First-principles data

Calculations on the etch step (*Si)2(*SiF)Si• + XeF2(g) → (*Si)2(*SiF)SiF + XeF(g) (the dangling bond taking F from XeF2) on Si(100)-(2×1), with one F on each dimer atom (1.18 nm² cell) with HSE06-D3(BJ)//r²SCAN+rVV10 (remark: not checked against measurements) yield an adsorption energy before reaction (negative if bound) of -0.55 eV, a reaction energy (from the separated reactants to the separated products) of -3.17 eV, a reaction energy (from the separated reactants to the adsorbed products, before desorption) of -3.34 eV and a desorption energy of the gaseous product of 0.16 eV.

With rev-vdW-DF2//r²SCAN+rVV10, we obtain for the reaction O-SiMe3* + SiCl4 → O-SiCl3* + SiMe3Cl (inhibitor's displacement; following O-H* + SiMe3(NMe2) → O-SiMe3* + HNMe2; the grafted Si is bonded to one O of the surface) on α-cristobalite SiO2(101) with 4.9 single silanols per nm² (1.63 nm² cell) (remark: not checked against measurements) an adsorption energy before reaction (negative if bound) of -0.38 eV, a reaction energy (from the separated reactants to the separated products) of -0.13 eV, a reaction energy (from the separated reactants to the adsorbed products, before desorption) of -0.52 eV and a desorption energy of the gaseous product of 0.39 eV.